DFT results

ordered Mg0.2Zn0.8O (P3m1) by r2SCAN shifted to the HSE06 gap -> refractive index n (λ → ∞) 1.87, high-frequency dielectric constant 3.51, n(589 nm) 1.95, optical anisotropy Δn in the long-wavelength limit 0.002, birefringence at 589 nm 0.005, photon energy hν at the 1 per micron onset of direct absorption 2.74 eV
Al3EuSrO7 (Cmm2) by r2SCAN shifted to the HSE06 gap -> photon energy hν at the 1 per micron onset of direct absorption 3.21 eV, calculated excess of the optical onset over the energy gap 0.05 eV, photon energy hν at the 10 per micron onset of direct absorption 3.56 eV, optical absorption coefficient for vertical transitions at a wavelength of 589 nm 0.00 per μm, η_max of an ideal 0.5 μm thick solar cell (direct transitions only) 2.7 %
ZrCs2As2 (Ibam) by r2SCAN+rVV10 (remark: elastically unstable) -> mass per unit volume 4.26 g/cm^3
Pt7MgSb2 (I4/mmm) by r2SCAN -> N(EF) 0.44 per eV per atom
cubic Laves phase Co2Hf by r2SCAN -> average volume of hafnium atoms by Bader partitioning 13.6 Å^3, average volume of cobalt atoms by Bader partitioning 13.7 Å^3
RuSc2B6 (Pbam), ruthenium-99 Mössbauer spectra by r2SCAN -> Ru isomer shift δ (vs. Ru metal) -0.16 mm/s, Mössbauer quadrupole coupling of ruthenium -0.19 mm/s, electric field gradient (EFG) Vzz at ruthenium nuclei -2.46 ×10²¹ V/m², EFG asymmetry parameter η at the Ru site 0.67
Al3Pt4NiY2 (P-4m2) by r2SCAN -> abs. cross section per particle volume (small sphere in water, 400–700 nm) 24 μm²/μm³, abs. cross section per particle volume (small sphere in water, 700–1350 nm) 5.1 μm²/μm³
Al3Nb2 (Fdd2) by r2SCAN -> Nb 4d PDOS at EF (states/eV/Nb atom) 1.04, Al 3p PDOS at EF (states/eV/Al atom) 0.14